At the HSE06 on r²SCAN geometries level, an O atom (bonded to 2 In and 2 Zn; 3.27 Å from the defect) at an O vacancy (charge +2; the missing O was bonded to 2 In, 1 Ga and 1 Zn; nearest metals Ga at 2.1 Å, In at 2.4 Å, Zn at 2.6 Å, In at 2.8 Å and Zn at 3.2 Å) in amorphous InGaZnO4 (a-InGaZnO4) (remark: such values missed their lab check; a learned potential made the glass; includes a lasting rearrangement of the glass) shows a ¹⁷O NMR quadrupolar coupling parameter C_Q of 2.18 MHz.